First-principles data

Si3H8* → SiH3SiH2* + SiH3* on CoSi2(111) with Si termination and a PF3 precoverage of 1.8 per nm², cell cross-section 1.12 nm^2
functional: harmonic transition-state theory on rev-vdW-DF2
remark: this method missed its lab check on clean surfaces' barriers
log10 of the forward rate constant in s⁻¹ at 200 °C: 2.6
log10 of the forward rate constant in s⁻¹ at 300 °C: 4.1
log10 of the forward rate constant in s⁻¹ at 400 °C: 5.1
log10 γ (reaction probability per gas-phase collision with the surface, no blocking by the layer, 300 °C): -7.3

substitutional Mg on Cu sites at the (112)[1-10] symmetric tilt grain boundary of θ-phase CuAl2, solute swapped for a Cu atom 0.2 Å from the plane of the boundary, one per 0.83 nm² of boundary area
functional: r²SCAN
remark: not checked against measurements
E_seg relative to a substitutional site in bulk CuAl2 (negative if bound): -0.45 eV

clean (110)-oriented GaP surface, reaction Bi(CH3)3(g) → Bi(CH3)2* + CH3* (dissociative adsorption; Bi(CH3)2 goes to the P atom and CH3 to the Ga atom) at two bonded surface atoms (bare Ga and bare P), slab area 1.25 nm² per cell
functional: r2SCAN+rVV10
ZPE correction to the activation energy relative to the adsorbed state: -0.04 eV
ΔZPE (separated reactants → transition state): -0.02 eV
zero-point vibrational energy (ZPVE) correction to the adsorption energy prior to reaction: 0.03 eV
ΔZPE_rxn (separated reactants → product): 0.03 eV

4H-SiC (space group P63mc, no. 186), vanadium substitutional on Si neighboring a C interstitial, 4H polytype, charge 0, spin 1/2, on the quasi-cubic site of Si, about Cs symmetry, nucleus: Si with 4 C at 1.86 to 1.90 Å, 3.11 Å from the atom with the most spin, mean of 2 alike
functional: r2SCAN on HSE06 geometries
remark: the isotropic part lacks core polarization
isotropic part of the ²⁹Si hyperfine tensor: -27.8 MHz
axial component b of the ²⁹Si hyperfine tensor (A∥ = a + 2b): -1.48 MHz

substrate-free HfO2 film 6 cation layers thick, cut parallel to the (-111) plane of the monoclinic P21/c crystal, bare, defects per 44 Å²: 2 Y on Hf and 1 V_O, dopant position: cation layer 1 (surface)
functional: PBEsol on r2SCAN+rVV10 geometries
remark: not checked against measurements
E_sol vs. Y2O3 (bixbyite, consumed) and HfO2 (monoclinic, released): -0.356 eV per Y
dopant-induced shift in the vacuum-level step ΔE_vac (dopant side minus far side): -1.09 eV

α-Al2O3 (space group R-3c), N on O's site, net spin 1 μB at charge +2 and 0 μB at charge +1
functional: r²SCAN
remark: the spin is unsure
offset ΔQ of the potential energy curve minima for charge states +2 and +1: 1.72 amu^½ Å
maximum ionic displacement between the +2 and +1 charge states: 0.29 Å

one Al adatom on the clean monoclinic HfO2(-111) surface
functional: transition-state theory on PBEsol with r2SCAN+rVV10's prefactor
remark: the same calculation in r2SCAN+rVV10 missed its lab check on barriers
per-path rate constant for hopping in the direction with the second-lowest barrier at 25 °C: 4.1e-07 s⁻¹
per-path rate constant for hopping in the direction with the second-lowest barrier at 100 °C: 0.0033 s⁻¹
per-path rate constant for hopping in the direction with the second-lowest barrier at 250 °C: 95 s⁻¹
per-path rate constant for hopping in the direction with the second-lowest barrier at 400 °C: 28000 s⁻¹

polar orthorhombic (Pca21) ZrO2 with La on 6.25% of the cation sites, Sc on 6.25% of the cation sites and compensating vacancies on 3.12% of the O sites, stress-free, one quasi-random Zr28La2Sc2O62 cell
functional: HSE06
remark: not checked against measurements; a more distorted form of the stress-free polar phase is lower
tr(ε∞)/3: 4.57

gas-phase dissociative ionization e⁻ + MoO2(NH2)(iPr-amd) → MoO2(NH2)⁺ + iPr-amd + 2 e⁻, iPr-amd: N,N'-diisopropylacetamidinato
functional: ωB97M-V//ωB97X-D3(BJ)
remark: not checked against measurements
reaction threshold energy from thermochemistry at 0 K: 12.35 eV

N1 Ti2 (space group P42/mnm, no. 136), Na impurity, Δμi ≤ 0 and vacancy E_f ≥ 0 as the only bounds on the rich limits, no limits from other compounds
functional: r²SCAN
remark: not checked against measurements
activation energy for interstitial diffusion at equilibrium under Ti-rich conditions, referenced to the most stable site: 2.51 eV
activation energy for interstitial diffusion at equilibrium under N-rich conditions, referenced to the most stable site: 4.71 eV

cubic zinc-blende Al0.67Sc0.33N with 8.33% of the cations substituted by Ca and 8.33% by Hf, cell and ions relaxed to zero stress, single Al24Sc16Hf4Ca4N48 SQS cell
functional: r2SCAN+rVV10
volume per cation: 25.10 Å3

CdTe (F-43m) with Br replacing 6.25% of the Te atoms (9.0×10²⁰ cm⁻³), ordered neutral dopants, r2SCAN+rVV10 lattice parameters of the pristine host, spin-orbit coupling neglected
functional: TASK on r2SCAN geometries
remark: the same calculation in HSE06 missed its lab check; the sampled k-points may miss some valleys
optical m* for n-type carriers: 0.424 mₑ
ωp (unscreened): 1.71 eV